Simulation summary

Cd$_2$SeTe (P3m1), (11$\bar{2}$0) surface plane, 9.1 Å thick
functional: RPBE
ionization potential: 5.5 eV

paratellurite (TeO$_2$), (001) surface plane, 5.6 Å thick
functional: HSE06@PBE
ionization potential: 6.6 eV

orthorhombic SnF$_2$, (001) surface plane, 16.5 Å thick
functional: PBE
remark: doubtful: the cells may differ in a second way, such as a distortion that only some of them made, so their differences needn't come from the stated change
ionization potential: 5.7 eV

Pb3Se2Te (Immm), (100) surface, 8.9 Å film
functional: HSE06@PBE
ionization potential: 4.9 eV